We ran r²SCAN+rVV10 on a freestanding (011)-oriented Hf0.5Zr0.5O2 thin film 8 cation layers thick, cut from the ferroelectric orthorhombic Pca2_1 phase (polar axis c, Hf and Zr in alternate planes, at +1.5% biaxial strain, bare) (remark: not checked against measurements; it may have no barrier to the lower form; only metastable) and found that its vacuum level difference between the polar faces (positive minus negative) is -1.64 eV. When a freestanding (101)-oriented ZrO2 thin film 6 cation layers thick, cut from the ferroelectric orthorhombic Pca2_1 phase (polar axis c, with 3 H2O taken up on each face and 1 × (H⁺ taken off on the positive face and H⁺ added on the negative face) per 37 Å² cell) is calculated with PBEsol on r²SCAN+rVV10 geometries (remark: not checked against measurements; sensitive to the arrangement of H), the vacuum level difference between the polar faces (positive minus negative) is -0.34 eV.